Calculated properties

Within DFT (PBEsol), indium on the zinc site (site 1 of 2) in rhombohedral Zn2GeO4 (1 in 12) (remark: doubtful) is found to have a substitution energy E_sub of 1.10 eV.
BaAu2ZnIn [#119] was studied in DFT (r2SCAN), where its ΔHf equals -0.59 eV/atom.
Within r2SCAN+rVV10, a 2D slab of AlOCl [#29] (1 layer) is found to have a ΔHf of -2.63 eV/atom.
Within DFT (r2SCAN), potassium on the barium site in Ba2Mg17 [#166] (1 in 4) is found to have a density of electronic states g(E) within roughly 0.4 eV on either side of the Fermi level of 0.486 states/eV per atom.
Within hybrid DFT (HSE06), the CeAgSi2 (001) surface [#63] (4.1 Å film) is found to have a net magnetic moment μ of 0.25 μ_B/atom.
LaTiGe [#129] was studied in hybrid DFT (HSE06), where its calculated E_gap equals 0.00 eV.
Within hybrid DFT (HSE06), La2NiGa10 [#139] is found to have a density of electronic states g(E) within roughly 0.4 eV on either side of the Fermi level of 0.185 states/eV per atom.
Ir2AuZn3 [#10] was studied in DFT (PBEsol) (remark: doubtful: it relaxed to a cell whose proportions differ from the given one's by over 8%), where its volume equals 13.9 Å3/atom.
Zr substituting for Hf in GeHfO3 [R3m] (1 in 9) was studied in DFT (PBEsol) (remark: doubtful), where its substitution energy E_sub equals 0.15 eV.
VMo2CrN4 [#187] was studied in DFT (PBEsol) (remark: without LO-TO splitting), where its highest optical phonon frequency at Γ equals 677 1/cm.
Within HSE03, Sb2SSeTe [#11] is found to have a calculated E_gap of 0.39 eV.
TiCo3Ni5 [Imm2] was studied in EAM (force field), where its speed of sound (shear waves, polycrystal) equals 2.870 km/s and its elastic Debye temperature θD equals 422.9 K.